According to r2SCAN+rVV10, BaCa4Te5 (I4/mmm) has a modulus of rigidity of 24 GPa and a Young's modulus of 60 GPa.
According to r2SCAN, Ta3Nb2Fe7 intermetallic (P-3m1) has a modulus of rigidity of 91 GPa and a Young's modulus of 236 GPa.
According to r2SCAN+U, Cu3Ru4O12 (Im-3) has a modulus of rigidity of 109 GPa and a Young's modulus of 283 GPa.
According to r2SCAN, HfVFeC (I4mm) has a modulus of rigidity of 124 GPa and a Young's modulus of 300 GPa.
According to r2SCAN, Mn2IrCuSb2 (manganese iridium copper antimonide) (I-42d) has a modulus of rigidity of 43 GPa and a Young's modulus of 114 GPa.
At the r2SCAN level, Cs4Mg3F10 (cesium magnesium fluoride) (Cmce) shows a modulus of rigidity of 19 GPa and a Young's modulus of 48 GPa.
At the r2SCAN+U+rVV10 level, Sr4Mn2NCl9 (P-421m) shows a modulus of rigidity of 16 GPa and a Young's modulus of 43 GPa.
According to r2SCAN, iron tetrafluoride (FeF4) (P21/c) has a modulus of rigidity of 14 GPa and a Young's modulus of 35 GPa.
According to r2SCAN, VCrRu2 intermetallic (Fm-3m) has a modulus of rigidity of 105 GPa and a Young's modulus of 275 GPa.
At the r2SCAN level, NaFeAs (P4/nmm) shows a modulus of rigidity of 31 GPa and a Young's modulus of 76 GPa.
According to r2SCAN+rVV10, gamma-GaSe (R3m) has a modulus of rigidity of 20 GPa and a Young's modulus of 50 GPa.
According to r2SCAN+rVV10, Ba2Sr2Ag2PbBi2Te6 (R-3m) has a modulus of rigidity of 15 GPa and a Young's modulus of 40 GPa.
At the r2SCAN+U level, LiFe3Hf2V2O12 (R3) shows a modulus of rigidity of 60 GPa and a Young's modulus of 161 GPa.
According to r2SCAN, V5Os3B12 (vanadium osmium boride) (P-6m2) has a modulus of rigidity of 231 GPa and a Young's modulus of 553 GPa.
At the r2SCAN level, cobalt monosilicide (CoSi) (P21/c) shows a modulus of rigidity of 134 GPa and a Young's modulus of 339 GPa.
According to r2SCAN, ZrTi2C3 (zirconium titanium carbide) (P-3m1) has a modulus of rigidity of 179 GPa and a Young's modulus of 432 GPa.